Nb3SiC (Cmcm) / r2SCAN meta-GGA / volumetric mass density: 7.35 g/cm³ / E_coh: 7.03 eV atom⁻¹ / DOS at the Fermi level: 0.443 per eV per atom
SnCa2SiO4I2 (P-1) / r²SCAN+rVV10 / dn_avg/dP: 31.46 10⁻³ per GPa / maximum stress-optic coefficient: 23.39 per TPa / maximum acousto-optical figure of merit n⁶p²/(ρv³) for longitudinal sound waves: 51.95 10⁻¹⁵ s³/kg / maximum Brillouin figure of merit n⁷p²/(ρv): 898 10⁻⁹ m² s/kg